Simulation summary

Crystal & Space group & Method & Remark & Result \\
\hline
SnCuLaSeS2 & Cmcm & DFT (r2SCAN) & - & density 5.24 g/cm³ \\
LaBS3 & P21/m & DFT (r2SCAN) & - & hole mass (along b) 0.43 m_e; hole mass (at 3° from a) 0.50 m_e; hole mass (at 3° from the normal to the ab plane) 2.6 m_e \\
NbON & Fdd2 & DFT (r2SCAN) & - & mean Bader charge (Nb) 2.67 e; mean Bader charge (O) -1.20 e; mean Bader charge (N) -1.47 e \\
TiCr3Na3Se8 & R-3m & DFT (r2SCAN) & - & hole mass (in the ab plane) 0.64 m_e; hole mass (along c) 13 m_e \\
IrHgBi2O8 & Cmmm & hybrid DFT (HSE06) & - & sizes of the largest moments within atomic spheres (Ir) 0.91 μB; sizes of the largest moments within atomic spheres (O) 0.16 μB \\
CaGeWO6 & P-31c & r2SCAN shifted to the HSE06 gap & - & onset of direct absorption at 1 per μm 4.45 eV; calculated onset above band gap 0.30 eV; onset of direct absorption at 10 per μm 4.79 eV; direct absorption at 589 nm 0.00 per μm; efficiency of an ideal solar cell 0.5 μm thick by direct absorption 0.0 % \\
Zr2S3 & R-3 & DFT (r2SCAN) & - & calculated band gap 0.00 eV \\
Mg5Rh2 & P63/mmc & DFT (r2SCAN) & - & states at the Fermi level per eV per atom of its element (Rh 4d) 0.33 \\
SnZnSb2 & I-42d & r2SCAN+rVV10 shifted to the HSE06 gap & - & refractive index at 589 nm (across c) 4.08; refractive index at 589 nm (along c) 3.75 \\
Pt5FeTi4 & P4/mmm & DFT (r2SCAN) & - & resistivity times mean free path along worst axis 18.8 ×10⁻¹⁶ Ω m²; spin polarisation of current -2 % \\
AgPF6 & R-3 & DFT (r2SCAN) & - & gap slope with pressure 14.2 meV/GPa; calculated gap slope with log volume -0.29 eV; calculated least direct gap slope with log volume -0.26 eV; hydrostatic bulk modulus 20.2 GPa \\
In4AuBa2Ge3 & P-4m2 & DFT (r2SCAN) & - & colour CIELAB (L*) 80; colour CIELAB (a*) -1; colour CIELAB (b*) 0.00; colour CIELAB (C*) 1 \\
WRaN3 & C2/m & DFT (r2SCAN) & - & mean electron mass 2.80 electron masses \\
In5IrPu & P4/mmm & DFT (r2SCAN) & - & sizes of spin moments (with spin-orbit coupling, Pu) 5.01 μB \\
Al6Ga3Co2Ba & P6/mmm & DFT (r2SCAN) & - & calculated band gap 0.00 eV \\
AgTi3N & Pm-3m & DFT (r2SCAN) & - & colour CIELAB (L*) 79; colour CIELAB (a*) -5; colour CIELAB (b*) 6; colour CIELAB (C*) 8 \\
Ni3In & P63/mmc & DFT (r2SCAN) & - & shear modulus 64.6 GPa; Young's modulus 172 GPa; Poisson ratio 0.33; density 9.52 g/cm³; hydrostatic bulk modulus 167 GPa; universal anisotropy index 0.20 \\
BiSr3O6 & R-3 & hybrid DFT (HSE06) & - & calculated least direct gap 0.47 eV \\
LaAl(BO3)2 & R-3 & hybrid DFT (HSE06) & - & calculated band gap 7.09 eV \\
GaNi5Te2 & I4/mmm & r2SCAN+rVV10 & - & states at Fermi level with spin-orbit coupling 0.37 per eV per atom \\
PdNiPbO4 & Imma & r2SCAN+U & - & volume 13.0 Å³ per atom \\
Pd8Mg2Te & Immm & DFT (r2SCAN) & - & interband ε2 (0.5 eV) 64; interband ε2 (0.75 eV) 46; interband ε2 (1 eV) 36; interband ε2 (1.25 eV) 30; interband ε2 (1.5 eV) 26; interband ε2 (2 eV) 17 \\
AgPd5As & P4/mmm & DFT (r2SCAN) & - & nearest neighbours (Pd–As) 2.48 Å; nearest neighbours (Pd–Ag) 2.83 Å \\
AlGaBaSe4 & P4/nbm & r2SCAN+rVV10 & - & field gradient Vzz (Se) -17.4 ×10²¹ V/m²; field gradient's asymmetry (Se) 0.76 \\
Pd3Y7 & P63mc & DFT (r2SCAN) & - & log moment slope with log volume 0.37; hydrostatic bulk modulus 57.6 GPa \\
Cu2BaH4 & Cc & DFT (r2SCAN) & - & energy of formation -0.26 eV per atom \\
PdPbCs2Cl6 & Fm-3m & r2SCAN+rVV10 & - & band centre from the valence band top (filled shells, Pd 4d) -2.69 eV; electrons per atom (filled shells, Cl 3p) 5.6; band centre from the valence band top (filled shells, Cl 3p) -2.94 eV \\
Pa6CCl15 & I4mm & r2SCAN+rVV10 & - & distance to the next valence band of its spin 0.00 eV; distance to the valence top of the other spin 0.11 eV \\
CoTl3Cl5 & I4/mcm & hybrid DFT (HSE06) & - & calculated least direct gap 3.60 eV; calculated band gap with spin-orbit coupling 3.50 eV \\
Rh3Ni3Cr2 & Pmmm & DFT (r2SCAN) & metallic, and in good metals electrons carry most of the heat & bulk over shear modulus 1.69; longitudinal sound speed 6.07 km/s; transverse sound speed 3.49 km/s; mean sound speed 3.87 km/s; Debye temperature 498 K; minimum lattice thermal conductivity 1.4 W/(m K) \\
AgPb(BF4)F2 & P1 & hybrid DFT (HSE06) & - & calculated band gap 4.97 eV \\
InAg2Ba3 & Cmmm & DFT (r2SCAN) & - & electrons per atom (filled shells, Ba 5p) 6.0; band centre from the Fermi level (filled shells, Ba 5p) -14.25 eV; electrons per atom (filled shells, Ag 4d) 9.9; band centre from the Fermi level (filled shells, Ag 4d) -4.74 eV; electrons per atom (filled shells, In 5s) 1.7; band centre from the Fermi level (filled shells, In 5s) -5.00 eV \\